Simulation summary

Calculations on the reaction AsH3(g) + Cl* → AsH2* + HCl(g) (exchange with a surface group; the molecule's H atom bonds to the surface group's Cl atom, and the rest of the molecule stays on the surface) at a surface Al atom on otherwise adsorbate-free AlAs(110) (H adsorbed on a neighboring As atom, simulation cell of 1.36 nm²) with transition-state theory on HSE06-D3(BJ)//r²SCAN+rVV10 (remark: not checked against measurements; the barrier may be largely the molecule's release from another site; the products lie above the transition state; the saddle may be that of another motion) yield a log10 of the rate of crossing the barrier in s⁻¹ (from the gas at 1 Torr, per free site, 400 °C) of -2.9, a log10 of the rate of crossing the barrier in s⁻¹ (from the gas at 1 Torr, per free site, 550 °C) of -1.8, a log10 of the rate of crossing the barrier in s⁻¹ (from the gas at 1 Torr, per free site, 700 °C) of -1.1, a log10 of the rate constant of crossing the barrier in s⁻¹ (from the adsorbed state, 400 °C) of -1.2, a log10 of the rate constant of crossing the barrier in s⁻¹ (from the adsorbed state, 550 °C) of 1.4 and a log10 of the rate constant of crossing the barrier in s⁻¹ (from the adsorbed state, 700 °C) of 3.1.

Calculations on the reaction LaCl3(NH3)* + 3 H* (on O) → La vacancy holding 3 H + LaCl3(NH3)(g) at a top La atom (originally bonded to 6 O) on bare h-La2O3(0001) slab (periodic surface cell, 1.20 nm² in area) with RPBE//r²SCAN+rVV10 (remark: not checked against measurements; a state may be metastable; the last uptake includes an O atom's return to its site) yield a desorption energy of the etch product of 1.78 eV.